Calculated properties

LaCuAu2 (I4/mmm); mBEEF; volume per atom 21.2 Å³ per atom
Zn₃CdS₄ (Amm2); PET-OMat-S+D3(BJ) (machine-learned potential); volume per atom 21.9 Å³ per atom